Simulation summary

GaIn3Sb4 [Amm2], +3.6% uniaxial strain along [010] | DFT (PBEsol) | E_strain: 7.627 meV/atom | stress along the uniaxial loading direction (positive for tension): 1.974 GPa
hexagonal Ti4HgPbC2 [P-6m2], (11-20) in-plane biaxial strain of +1% | DFT (PBEsol) | V/N: 15.0 A^3/atom